{"formula": "amorphous SiO2 with 4.1 OH per nm²", "case": "reaction MoCl5 → MoCl4* + Cl*, 1.45 nm² cell", "xc": "r2SCAN+rVV10", "remark": "this method missed its lab check on barriers; one patch of a glass that a learned potential made; the slab has a lower form", "activation barrier (from the adsorbed state) [eV]": 3.03, "transition-state energy (relative to the separated reactants) [eV]": 1.95}
{"formula": "Si(100)-(2×1):H with one H on each dimer atom", "case": "etch step (*Si)2(*SiH)SiH + H2O(g) + H2O(g) → (*Si)2(*SiH)Si(OH) + H2(g) + H2O(g) (H2O replacing H, with a second H2O as the proton's relay), A = 1.18 nm² per surface cell", "xc": "rev-vdW-DF2//r2SCAN+rVV10", "remark": "r2SCAN+rVV10 missed its lab check on barriers", "activation barrier (from the adsorbed state) [eV]": 1.15, "transition-state energy (relative to the separated reactants) [eV]": 0.59, "reverse barrier (from the adsorbed products) [eV]": 1.62, "overall barrier (largest rise from any state to a later one, desorption included) [eV]": 1.15}